Simulation summary

When an N atom (in C8H23N4Ta; bonded to 2 C and Ta) of the adsorbed product of the step O-Ta(NMe2)4* + H → O-Ta(NMe2)3(NMeCH2)* + H2 (earlier: Ta(NMe2)5 binds at O-H and loses NMe2 as HNMe2) on silanol-terminated SiO2 (α-cristobalite, (101) face) with 4.9 single ≡Si–OH sites per nm² (adsorbed at an areal density of 0.61/nm²) is calculated with r2SCAN ΔSCF on r2SCAN+rVV10 geometries (remark: its lab check passed, but had no case like this; the product may have lower forms), the N 1s core-level binding energy (CLBE, from the surface's pre-adsorption vacuum level, aligned to one measured peak) is 403.83 eV.

When an N atom (in C4H13N2OSn; bonded to 2 C and Sn, and to Ga of the surface) of the adsorbed product of the step O-Sn(NMe2)3* + H2O → O-Sn(NMe2)2(OH)* + HNMe2 (earlier: Sn(NMe2)4 binds at O-H and loses NMe2 as HNMe2) on a-InGaZnO4 (6.9 OH/nm²) (adsorbed at an areal density of 0.86/nm²) is calculated with r2SCAN ΔSCF on r2SCAN+rVV10 geometries (remark: its lab check passed, but had no case like this; one small patch, and a learned potential made the glass; the surface is metastable, as it has a lower form; the product may have lower forms), the N 1s core-level binding energy (CLBE, from the surface's pre-adsorption vacuum level, aligned to one measured peak) is 403.33 eV.

When a surface N atom (bonded to 3 H and Ga; donating an H bond to Br, donating an H bond to N; 0.1 Å above the adsorbate-free surface's top heavy atom) beside reacted HBr (split into Br (with no bond to the surface) and H (on N)) on NH2/H-terminated GaN(10-10) (one NH2 on each top-layer Ga, one H on each top-layer N) (adsorbed at an areal density of 1.01/nm²) is calculated with r2SCAN ΔSCF on r2SCAN+rVV10 geometries (remark: its lab check passed, but had no case like this; other products may be lower), the N 1s core-level binding energy (CLBE, from the surface's pre-adsorption vacuum level, aligned to one measured peak) is 404.12 eV, the XPS chemical shift of N 1s from the substrate component is 3.04 eV, the initial-state contribution to the N 1s core-level shift relative to the substrate peak is 1.40 eV and the final-state relaxation term in BE(N 1s) − BE(substrate N 1s) is 1.64 eV.

When an N atom (bonded to 2 C and W) of intact adsorbed W(NtBu)2(NMe2)2 on bare, unpassivated (001) surface of the C54 polymorph of TiSi2 (adsorbed at an areal density of 0.64/nm²) is calculated with r2SCAN ΔSCF on r2SCAN+rVV10 geometries (remark: its lab check passed, but had no case like this; the thin slab distorts; the surface is metastable, as it has a lower form; partly dissociated, with a bond stretched by over 18%; a bond of the surface opens), the N 1s BE (vs. E_F, one-point calibration to experiment) is 397.65 eV.